Computed values

When ZrSiP₂ (Pm) is calculated with r²SCAN, the bulk elastic modulus is 120 GPa.

We ran r²SCAN on La₈IrZn₂ (C2/m) and found that its per-atom electron population of the occupied Zn(3d) states is 9.9 and its barycentre of the filled part of the Zn 3d band referenced to the Fermi energy is -7.08 eV.